{"compound": "slab of hexagonal wurtzite GaN(0001) in contact on both sides with the (0001) surface of short-circuited titanium electrodes", "system": "8 cation planes thick, hcp Ti strained to fit the film, single domain", "method": "RPBE on r2SCAN+rVV10 geometries", "remark": "the same calculation in r2SCAN+rVV10 missed its lab check; an electrode reconstructed; an interface reacted; carriers spilled into the film in r2SCAN+rVV10, so barriers and fields reflect a pinned band edge, not the interface; includes any change in the interface's bonding", "change in the electron barrier on polarization switching (pointing away from the electrode minus toward it) [eV]": -1.20}
{"compound": "oxidative addition Ru(CO)4(g) + CH4(g) → RuH(CH3)(CO)4(g)", "method": "CCSD(T)//ωB97X-D3(BJ)", "remark": "the same calculation in ωB97M-V missed its lab check on transition metals' reaction enthalpies", "reaction enthalpy at 298 K [kJ/mol]": -31.1}
{"compound": "monoclinic P21/c Hf0.5Zr0.5O2 with 6.25% cation-site Co doping and 3.12% of O sites vacant for charge compensation", "system": "stress-free, one quasi-random Hf15Zr15Co2O62 cell", "method": "hybrid DFT (HSE06)", "remark": "not checked against measurements", "mean optical permittivity": 4.32}
{"compound": "gas-phase ion-pair formation e⁻ + InH2(SMe) → InH2⁺ + SMe⁻ + e⁻", "method": "r2SCAN-D4//ωB97X-D3(BJ)", "remark": "not checked against measurements", "thermochemical threshold energy at 0 K [eV]": 8.09}
{"compound": "(101)-oriented α-cristobalite SiO2 with a single-silanol surface concentration of 4.9 × 10¹⁴ cm⁻²", "system": "O atom (in C8H19N2OW; bonded to H and W; accepting an H bond from O, donating an H bond to O) of the adsorbed product of the step O-W(NtBu)2(NMe2)* + H2O → O-W(NtBu)2(OH)* + HNMe2 (earlier: W(NtBu)2(NMe2)2 binds at O-H and loses NMe2 as HNMe2), coverage 0.61 per nm²", "method": "PBEsol ΔSCF on r2SCAN+rVV10 geometries", "remark": "not checked against measurements; the product may have lower forms", "core-level O 1s binding-energy shift (relative to O bonded to 2 H in gaseous H2O) [eV]": -2.29}
{"compound": "Si (silicon)", "system": "Sb–C defect pair (Sb_Si–C_i), charge +2, spin 1/2, about Cs symmetry, nucleus: C with 3 Si at 1.77 to 1.85 Å, part of the defect and with the most spin", "method": "PBEsol on HSE06 geometries", "remark": "another electronic state than HSE06's", "isotropic ¹³C hyperfine coupling a [MHz]": 10.1, "axial ¹³C hyperfine coupling b (A∥ = a + 2b) [MHz]": 11.7, "net spin on the atom (in its Voronoi cell) [electrons]": 0.134}
{"compound": "gaseous Mo(NH2)3⁺", "system": "triplet, cation of: triamidomolybdenum", "method": "B2GP-PLYP-D3(BJ)//ωB97X-D3(BJ)", "remark": "the singlet is spin-contaminated, so the true gap is probably about twice this", "electronic energy of the singlet relative to the triplet [eV]": 0.32}
{"compound": "the gas-phase dissociative ionization e⁻ + Cu(NMe2) → Cu + NMe2⁺ + 2 e⁻", "method": "r2SCAN-D4//ωB97X-D3(BJ)", "remark": "not checked against measurements; a ground state's spin is unsure; the ion is taken intact, though it has a lower isomer", "thermochemical threshold energy at 0 K [eV]": 10.51}